Computed values

1. NbMnIrAl (1 1 0) (space group F-43m), 6.4 Å slab: PBEsol work function 4.65 eV
2. CoNi5 (space group P4/mmm), (101) surface, 11.9 Å film: PBEsol work function 4.76 eV
3. BaNi3 (11-20) (space group R-3m), 6.1 Å slab: r2SCAN+rVV10 work function 3.00 eV
4. ZrTiSe2Te2, ultrathin sheet: LDA work function 5.31 eV
5. Ca4S3 (10-11) (space group R-3m), 10.2 Å slab: HSE06 (remark: doubtful) work function 3.78 eV
6. Zr2TiGe2 (space group P4/mbm), (100) surface, 10.4 Å film: LDA work function 3.79 eV
7. MnPd4Al5 (1 1 0) (space group P4/mmm), 8.5 Å slab: r2SCAN work function 4.77 eV
8. SrZn2Sn2 (1 0 0) (space group P21/m), 14.0 Å slab: PBEsol work function 3.73 eV